We ran HSE06-D3(BJ)//r2SCAN+rVV10 with a CCSD(T) cluster correction on the reaction O-MoCl4* + MeOH → O-MoCl3(OMe)* + HCl (co-reactant's ligand exchange; following O-H* + MoCl5 → O-MoCl4* + HCl; the grafted Mo is bonded to one O of the surface) on α-cristobalite SiO2(101) with 4.9 single silanols per nm² (1.63 nm² cell) (remark: r2SCAN+rVV10 missed its lab check on barriers; the path ends above the lowest product, and the step's own rise may be far lower; the saddle may be that of another motion) and found that its overall barrier (largest rise from any state to a later one, desorption included) is 1.20 eV.
When substitutional Mg on the Zr site (Mg(Zr)) in m-ZrO2 (total spin moment of 2 μB in the +2 charge state and 1 μB in the +1 charge state) is calculated with DD-r2SCAN (remark: the same atoms are lower as another defect; such values missed their lab check), the effective phonon energy (charge +2, along the +2/+1 configuration coordinate) is 33 meV, the relaxation energy (charge +1, from the geometry of charge +2) is 1.34 eV, the Huang Rhys factor (charge +1, from the geometry of charge +2) is 32, the effective phonon energy (charge +1, along the +2/+1 configuration coordinate) is 37 meV and the emission width at 0 K (electron capture at charge +2) is 0.58 eV.
We ran r2SCAN on HSE06 geometries on substitutional In on the Hf site adjacent to substitutional Si on the Hf site (In(Hf)–Si(Hf)) in baddeleyite-type HfO2 (charge 0, spin 1/2, about C1 symmetry, nucleus: Hf with 7 O at 2.05 to 2.23 Å, 3.1 Å from the atom with the most spin) (remark: a lower, rearranged state exists) and found that its net spin on the atom (in its Voronoi cell) is -0.004 electrons.
We ran r2SCAN on HSE06 geometries on substitutional Cu on the Hf site (Cu(Hf)) in zircon-type HfSiO4 (charge +1, spin 2, about C1 symmetry, nucleus: O with 1 Si at 1.63 Å, 1 Cu at 1.97 Å and 1 Hf at 2.28 Å, 1.97 Å from the atom with the most spin) (remark: a lower, rearranged state exists; in a test radical the isotropic part was over 25% off the all-electron value) and found that its isotropic ¹⁷O hyperfine coupling a is -18.2 MHz and its axial ¹⁷O hyperfine coupling b (A∥ = a + 2b) is -5.38 MHz.
When an O atom (bonded to 3 In and 1 Ga; 3.03 Å from the defect) at an O vacancy (charge 0; the missing O was bonded to 4 In; nearest metals In at 1.7 Å, In at 2.3 Å, In at 2.6 Å, In at 2.7 Å and Ga at 2.9 Å) in In-Ga-O in the amorphous phase (In:Ga at. ratio 3:1) is calculated with DFT-r2SCAN (remark: not checked against measurements; a learned potential made the glass; it may ionize in a larger cell; with the core hole its sign may differ), the initial-state O 1s binding-energy shift (relative to its element's mean in the defect-free film) is 0.01 eV and the initial-state O 1s binding-energy shift (relative to the same atom without the defect) is 0.21 eV.
When gaseous SiMeCl (name: chloro(methyl)silicon) is calculated with binary-encounter-Bethe (BEB) theory on G0W0 levels//ωB97X-D3(BJ) (remark: not checked against measurements), the total electron-impact ionization cross section at 70 eV is 10.4 Å², the total electron-impact ionization cross section at 100 eV is 9.74 Å², the total electron-impact ionization cross section at 200 eV is 7.34 Å², the total electron-impact ionization cross section at 500 eV is 4.13 Å² and the total electron-impact ionization cross section at 1000 eV is 2.46 Å².
We ran r2SCAN on HSE06 geometries on Nb on Sn's site next to Zn on Sn's site in rutile SnO2 (P42/mnm) (charge 0, spin 1/2, about Cs symmetry, nucleus: Nb with 6 O at 1.84 to 2.10 Å, part of the defect, 4.91 Å from the atom with the most spin) (remark: not checked against measurements) and found that its quadrupole coupling eQVzz/h of ⁹³Nb is -31.5 MHz.
When substitutional N on the As site adjacent to a Ga monovacancy (N(As)–V(Ga)) in zinc-blende GaAs (F-43m, No. 216) (charge -1, C3v symmetry, local vibrational mode: the 2nd highest of 2) is calculated with RPBE at r2SCAN's lattice (remark: the ground state's spin is unsure; the cell may be too small), the harmonic wavenumber (64-site cell, one k-point) is 303 cm-1.
We ran DFT-r2SCAN on H_i in a-In-W-Zn-O (In:W:Zn = 3:1:2) (charge: -1, H–Zn bond: 1.65 Å, H–In bond: 1.89 Å, nearest O to H: 2.65 Å) (remark: a learned potential made the glass; this method's wavenumbers just missed their lab check) and found that its highest harmonic wavenumber of H is 1532 cm-1 and its Bader charge of H is -0.40 e.
We ran transition-state theory on HSE06-D3(BJ)//r2SCAN+rVV10 on the reaction InCl3(g) → InCl2* + Cl* (dissociative adsorption; the two halves go to neighbouring atoms of two dimers in one row) at whichever two nearby dimer atoms give the lowest path (bare Ge and bare Ge) on 2×1-reconstructed clean Ge(001) (surface cell area 2.56 nm²) (remark: r2SCAN+rVV10 missed its lab check on barriers; a lower path may exist; a state with two lone dangling bonds may have a lower, spin-polarized form; the saddle may be that of another motion) and found that its log10 of the rate constant of crossing the barrier in s⁻¹ (from the adsorbed state, 300 °C) is 8.9, its log10 of the rate constant of crossing the barrier in s⁻¹ (from the adsorbed state, 400 °C) is 9.5 and its log10 of the rate constant of crossing the barrier in s⁻¹ (from the adsorbed state, 500 °C) is 10.0.
When substitutional N on the O site (N(O)) in wurtzite ZnO (uncharged defect with 1 unpaired spin, mean over directions) is calculated with HSE06 (partly with r2SCAN force constants) + T-matrix and Boltzmann transport (remark: the same calculation in r2SCAN missed its lab check; leaves out scattering by the defect's spin or reorientation; the change in the bonds probably reaches beyond the atoms calculated), the lattice thermal conductivity at 300 K (1e17 defects/cm³) is 54.1 W/(m K), the lattice thermal conductivity at 300 K (1e18 defects/cm³) is 53.8 W/(m K), the lattice thermal conductivity at 300 K (1e19 defects/cm³) is 51.0 W/(m K), the lattice thermal conductivity at 300 K (1e20 defects/cm³) is 36.8 W/(m K) and the lattice thermal conductivity at 300 K (1e21 defects/cm³) is 15.0 W/(m K).
We ran PBE0-D3(BJ) on r2SCAN+rVV10 geometries on one H2 molecule in non-crystalline Si4O5N2 (at one cell's bottleneck, in a ring of 7 Si, 4 N and 3 O atoms, centred 2.22 Å from the nearest atom of the undisturbed glass, closest contact H to O 2.25 Å) (remark: not checked against measurements; a learned potential made the glass) and found that its barrier to permeation (highest point of the easiest path through the glass, relative to the free gas) is 0.20 eV and its barrier to diffusion (highest point of the easiest path through the glass, relative to the lowest site) is 0.34 eV.
We ran DD-r2SCAN on substitutional Li on the Mg site adjacent to substitutional N on the O site (Li(Mg)–N(O)) in rock-salt MgO (most stable geometry for each charge state) (remark: not checked against measurements) and found that its relaxation volume (charge +3, Fermi level at the valence band top) is 14.5 Å³ and its relaxation volume (charge +3, Fermi level at the conduction band bottom) is 45.6 Å³.
We ran DFT-r2SCAN on an interstitial O2 molecule in amorphous In-Ga-Zn oxide (In:Ga:Zn = 1:1:2) (at a site beside a void where it rests at charge 0 as a triplet O2 molecule, with O bonded to Zn at 2.38 Å, Zn at 2.41 Å, and O bonded to no metal, Fermi level at the conduction band minimum, against O2 gas) (remark: a learned potential made the glass; not checked against measurements, and a related check on crystals missed; without dispersion; one site in one model) and found that its formation energy (charge 0) is 1.24 eV, its formation energy (charge -1) is 0.90 eV and its formation energy (charge -2) is 0.39 eV.
When a Zn atom (bonded to 4 O; 2.65 Å from the defect) at interstitial H (charge +1; as a hydroxyl; nearest metals Zn at 2.4 Å, In at 2.5 Å, Zn at 2.7 Å, In at 2.7 Å and Ga at 3.0 Å) in non-crystalline In–Ga–Zn oxide with [In]:[Ga]:[Zn] = 2:1:3 is calculated with LAK on r2SCAN geometries (remark: such values missed their lab check; a learned potential made the glass; includes a lasting rearrangement of the glass), the quadrupole coupling C_Q of ⁶⁷Zn is 22.7 MHz.
When substitutional Li on the Al site adjacent to substitutional O on the N site (Li(Al)–O(N)) in wurtzite AlN (P6_3mc, No. 186) (charge +1, spin 1, about Cs symmetry, nucleus: N with 3 Al at 1.89 to 1.92 Å and 1 Li at 2.17 Å, with the most spin, mean of 2 alike) is calculated with DFT-HSE06, the isotropic ¹⁴N hyperfine coupling a is 9.69 MHz, the axial ¹⁴N hyperfine coupling b (A∥ = a + 2b) is 17.2 MHz, the quadrupole coupling eQVzz/h of ¹⁴N is 5.61 MHz, the field-gradient asymmetry η is 0.01, the net spin on the atom (in its Voronoi cell) is 0.740 electrons and the net s spin on the atom (in its PAW sphere) is 0.016 electrons.